Formula; System; Theory; Remark; Result
otherwise bare InP(110); "reaction H2(g) + CH3* → H* + CH4(g) (exchange with a surface group; the molecule's H atom bonds to the surface group's C atom, and the rest of the molecule stays on the surface) at a surface In atom, a neighbouring P bears H, 1.47 nm² cell"; RPBE//r²SCAN+rVV10; not checked against measurements; "adsorption energy before reaction (negative if bound) 0.06 eV; reaction energy from separated reactants to separated products -0.26 eV; product-complex energy relative to the separated reactants (products adsorbed, not yet desorbed) -0.13 eV; energy cost of desorbing the gaseous product from the surface -0.13 eV"
α-AlF3(01-12) at its fivefold site; ligand transfer F* + SiHCl(CH3)2 → H* + SiFCl(CH3)2, which hands H to a top Al atom (originally bonded to 5 F), 1.92 nm² cell; r²SCAN+rVV10; not checked against measurements; "adsorption energy before reaction (negative if bound) -1.08 eV; reaction energy from the separated reactants to the separated products 0.92 eV; final-state energy before desorption, relative to the separated reactants 0.91 eV"